Simulation summary

Compound & Space group & System & Functional & Remark & Result \\
\hline
MnSi2 & I4/mcm & (101) surface, 7.2 Å film & PBE & doubtful & mean nearest-neighbor separation 2.323 Å; z_max − z_min of the slab's atomic positions 5.810 Å; shortest interatomic distance 2.220 Å \\
TiS & - & (10-10) film, about 8 Å thick, with O for the outermost S & PBE & - & mean nearest-neighbor separation 2.298 Å; thickness excluding van der Waals radii 6.461 Å; distance from a substituent to the closest unsubstituted atom of the slab 2.159 Å \\
GeSiO4 & Pmn21 & (010) surface, 8.7 Å film & PBEsol & - & mean nearest-neighbor separation 1.790 Å; z_max − z_min of the slab's atomic positions 8.374 Å; shortest interatomic distance 1.770 Å \\
Fe2SeTe & P4mm & 2D slab, 2 layers & rev-vdW-DF2 & - & mean nearest-neighbor separation 2.432 Å; thickness excluding van der Waals radii 9.655 Å; mean interlayer d-spacing 6.201 Å \\
Zn3SiSe & P3m1 & 2D slab, 2 layers & r2SCAN+D3(BJ) & - & mean nearest-neighbor separation 2.435 Å; thickness excluding van der Waals radii 10.93 Å; mean interlayer d-spacing 6.998 Å \\
(0 0 1)-oriented Fe2RhCo surface & Cmcm & 4.1 Å film & PBE & - & mean nearest-neighbor separation 2.409 Å; z_max − z_min of the slab's atomic positions 2.084 Å; shortest interatomic distance 2.379 Å \\
RhCo & R-3m & (10-10) surface, 5.3 Å film & PBEsol & - & mean nearest-neighbor separation 2.459 Å; z_max − z_min of the slab's atomic positions 4.419 Å; shortest interatomic distance 2.395 Å \\
MoRu3 & P63/mmc & (0001) surface, 6.4 Å film & LDA & - & mean nearest-neighbor separation 2.572 Å; z_max − z_min of the slab's atomic positions 4.129 Å; shortest interatomic distance 2.552 Å \\
(1 0 0)-oriented SiGeN2O surface & P21 & 14.3 Å film & LDA & - & mean nearest-neighbor separation 1.675 Å; z_max − z_min of the slab's atomic positions 12.75 Å; shortest interatomic distance 1.593 Å \\
(11-20)-oriented Ge3C surface & P-6m2 & 3.6 Å film & PBEsol & - & mean nearest-neighbor separation 2.055 Å; z_max − z_min of the slab's atomic positions 3.219 Å; shortest interatomic distance 1.389 Å \\
YMoSe3 & P3m1 & 2D slab, 1 layer & PBE+D3(BJ) & - & mean nearest-neighbor separation 2.544 Å; thickness excluding van der Waals radii 6.638 Å; lattice parameter a 3.954 Å \\
Zr2PbSi & Pmn21 & (100) surface, 8.0 Å film & PBE & - & mean nearest-neighbor separation 2.755 Å; z_max − z_min of the slab's atomic positions 6.612 Å; shortest interatomic distance 2.687 Å \\
AlCu & R-3m & (10-10) surface, 6.4 Å film & PBE & - & mean nearest-neighbor separation 2.508 Å; z_max − z_min of the slab's atomic positions 5.019 Å; shortest interatomic distance 2.481 Å \\
Fe2Ni3 & - & (100) film, about 7 Å thick ({211} on the underlying cubic axes), with Co for the outermost Ni & PBE & - & mean nearest-neighbor separation 2.431 Å; thickness excluding van der Waals radii 6.236 Å; distance from a substituent to the closest unsubstituted atom of the slab 2.387 Å \\
(1 0 0)-oriented YCuCoP2 surface & I-4m2 & 3.9 Å film & PBE & - & mean nearest-neighbor separation 2.306 Å; z_max − z_min of the slab's atomic positions 5.228 Å; shortest interatomic distance 2.141 Å \\
Ta3Ge4Si2 & C2 & (001) surface, 6.7 Å film & PBEsol & - & mean nearest-neighbor separation 2.623 Å; z_max − z_min of the slab's atomic positions 4.932 Å; shortest interatomic distance 2.577 Å \\
Cu2TeS2Se2 & Fmm2 & 2D slab, 2 layers & PBE+D3(BJ) & - & mean nearest-neighbor separation 2.371 Å; thickness excluding van der Waals radii 8.374 Å; mean interlayer d-spacing 5.451 Å \\
(1 1 0)-oriented chalcopyrite CuGaSe2 surface & - & 10.0 Å film & PBE & - & mean nearest-neighbor separation 2.405 Å; z_max − z_min of the slab's atomic positions 8.794 Å; shortest interatomic distance 2.343 Å \\
(10-11)-oriented PtTe surface & R-3m & 10.1 Å film & PBEsol & - & mean nearest-neighbor separation 2.569 Å; z_max − z_min of the slab's atomic positions 10.59 Å; shortest interatomic distance 2.558 Å \\
(1 0 0)-oriented RhAuPb4 surface & I422 & 10.7 Å film & PBE & - & mean nearest-neighbor separation 2.864 Å; z_max − z_min of the slab's atomic positions 9.382 Å; shortest interatomic distance 2.744 Å \\
(0 1 0)-oriented Mg3ZnCd2Te6 surface & Cm & 13.6 Å film & r²SCAN & - & mean nearest-neighbor separation 2.723 Å; z_max − z_min of the slab's atomic positions 11.87 Å; shortest interatomic distance 2.620 Å \\
NbSSe & R3m & sheet, 3 layers & PBE+D3(BJ) & - & mean nearest-neighbor separation 2.506 Å; thickness excluding van der Waals radii 15.36 Å; mean interlayer d-spacing 6.057 Å \\
(11-20)-oriented MgCd3Te4 surface & R3m & 9.2 Å film & PBEsol & - & mean nearest-neighbor separation 2.758 Å; z_max − z_min of the slab's atomic positions 7.387 Å; shortest interatomic distance 2.741 Å \\
(1 1 0)-oriented rocksalt InN surface & Fm-3m & 16.5 Å film & PBEsol & - & mean nearest-neighbor separation 2.275 Å; z_max − z_min of the slab's atomic positions 14.72 Å; shortest interatomic distance 2.192 Å \\